Within PBE+D3(BJ), monoclinic GeS2Se2Sn (space group P2/m) is found to have an energy of mixing from SnGeSe4 and SnGeS4 in the P2/m structure of -0.126 meV/atom.
Within DFT-LDA, monoclinic GeSSe3Sn (space group Pm) is found to have an energy of mixing from SnGeSe4 and SnGeS4 in the P2/m structure of 12.20 meV/atom.